Computed values

Calculations on the reaction O-SiMe3* + Ta(NMe2)5 → O-Ta(NMe2)4* + SiMe3(NMe2) (inhibitor's displacement; following O-H* + SiMe3(NMe2) → O-SiMe3* + HNMe2; the grafted Si is bonded to one O of the surface) on α-cristobalite SiO2(101) surface with a single-silanol density of 4.9 nm⁻² (1.63 nm² cell) with RPBE//r2SCAN+rVV10 (remark: not checked against measurements) yield an adsorption energy before reaction (negative if bound) of 0.62 eV, a reaction energy (from the separated reactants to the separated products) of 0.44 eV, a reaction energy (from the separated reactants to the separated products, at the best site found) of 0.36 eV, a reaction energy (from the separated reactants to the adsorbed products, before desorption) of 1.05 eV and a desorption energy of the gaseous product of -0.60 eV.
With HSE06-D3(BJ)//r2SCAN+rVV10, we obtain for the etch step CF3I(g) → CF3 (on 1 Ge) + I (on 1 Ge) (CF3I breaking its C-I bond) on bare Ge(111), with adatoms and rest atoms (2×2) (1.66 nm² cell) (remark: not checked against measurements) an adsorption energy before reaction (negative if bound) of -0.50 eV and a reaction energy (from the separated reactants to the product) of -2.27 eV.
With r2SCAN+rVV10, we obtain for the reaction Si-H* + Sn(NMe2)4 → Si-Sn(NMe2)3* + HNMe2 (ligand exchange on a hydrogen-ended surface) on H/Si0.5Ge0.5(100)-(2×1) with 1 H on every dimer atom (1.22 nm² cell) (remark: not checked against measurements; one random arrangement of the alloy) an adsorption energy before reaction (negative if bound) of -0.67 eV, a reaction energy (from the separated reactants to the separated products) of -0.84 eV, a reaction energy (from the separated reactants to the separated products, at the best site found) of -1.16 eV and a reaction energy (from the separated reactants to the adsorbed products, before desorption) of -0.79 eV.
With RPBE//r2SCAN+rVV10, we obtain for the etch step Br2(g) → Br (held as an anion, near the surface but with no covalent bond to it) + Br (on the site's own Si and its neighbour Si), with the surface's Si-Si (the named bond) parted (the first reaction of Br2 near the Si-Si chain bond of (*Si)(*SiH)SiBr2; once the site has reacted with 1 HBr) on Si(110), with one H on each top Si atom (1.25 nm² cell) (remark: not checked against measurements) an adsorption energy before reaction (negative if bound) of 0.05 eV and a reaction energy (from the separated reactants to the product) of 0.80 eV.
With HSE06-D3(BJ)//r2SCAN+rVV10, we obtain for the reaction Co(CO)3(NO) → Co(CO)2(NO)* + CO (neutral ligand's displacement) on (0001) surface of β-Si3N4 covered by 6.0 NH2 and 6.0 NH per nm² (1.50 nm² cell) (remark: not checked against measurements; its electronic state is in doubt) an adsorption energy before reaction (negative if bound) of -0.44 eV, a reaction energy (from the separated reactants to the separated products) of 0.07 eV, a reaction energy (from the separated reactants to the adsorbed products, before desorption) of -0.17 eV and a desorption energy of the gaseous product of 0.25 eV.